Calculated properties

Formula & Space group & System & Method & Remark & Result \\
\hline
barium lanthanum yttrium oxide (BaLaY$_4$O$_8$) & Pmn2$_1$, orthorhombic & - & r²SCAN & - & net magnetization 0.00 μ_B/atom \\
grossite CaAl$_4$O$_7$ & - & - & r2SCAN+rVV10 & - & net magnetization 0.00 μ_B/atom \\
chromium tantalum sulfide (CrTa$_5$S$_4$) & Aem2, orthorhombic & - & r²SCAN & the magnetic order is undecided & net magnetization 0.10 μ_B/atom \\
barium iron titanium oxide (Ba$_3$Fe$_2$TiO$_9$) & P6$_3$mc, hexagonal & - & HSE & - & V/N 12.9 A^3/atom \\
SrCu2Al2 & I4/mmm & (213) surface & r²SCAN & - & specific surface energy 1.12 J/m2 \\
Co$_3$O$_2$(CO$_3$) & Amm2, orthorhombic & - & r2SCAN+rVV10 & - & E$_{form}$ -1.05 eV atom⁻¹ \\
cadmium zinc tin arsenide (CdZnSn$_2$As$_4$) & I$\bar{4}$, tetragonal & - & r2SCAN+rVV10 & - & elastic shear modulus 30 GPa; modulus of elasticity 77 GPa \\
zirconium titanium molybdenum oxide (ZrTiMo$_2$O$_{10}$) & P$\bar{1}$, triclinic & - & r2SCAN+rVV10 & - & net magnetization 0.00 μ_B/atom \\
Fe-Co-Al compound FeCoAl$_2$ & I4/mmm, tetragonal & - & r²SCAN & - & bulk modulus B$_0$ 158 GPa \\
CrSi$_2$P$_4$(0001) surface & R3m, rhombohedral & - & r²SCAN & - & specific surface energy 0.04 J/m2 \\
Fe-Rh-Zn compound FeRh$_2$Zn & I4/mmm, tetragonal & (100) slab & r²SCAN & - & specific surface energy 2.08 J/m2 \\
NaBaAgSiO$_4$ & P$\bar{4}$2c, tetragonal & - & r²SCAN & - & calculated density 5.21 g cm⁻³; energy above the convex hull of competing phases 64 meV per atom; E$_{coh}$ 5.09 eV atom⁻¹ \\
Lu2SiO5 & P21/c & (20-1) surface & r²SCAN & - & specific surface energy 1.02 J/m2 \\
Li2TlCa4InO8 & Cmmm & - & G₀W₀@r2SCAN & - & one-shot GW band gap 2.95 eV \\
Ba$_6$Mo$_5$O$_{20}$(AsO$_4$) & P$\bar{1}$, triclinic & - & r²SCAN & the magnetic order is undecided & net magnetization 0.03 μ_B/atom \\
barium gallium nitride (Ba$_3$GaN$_3$) & P6$_3$/m, hexagonal & - & HSE & - & theoretical smallest direct band-gap energy E$_g$,dir 1.28 eV; theoretical E$_g$^SOC 1.17 eV \\